Computed values

carbon diselenide (space group Pnma) by PET-OMat-S+D3(BJ) (machine-learned potential) → volume 28.6 Å³ per atom
RuAg2Co2 (space group I4mm) by AM05 → net moment 0.54 μB per atom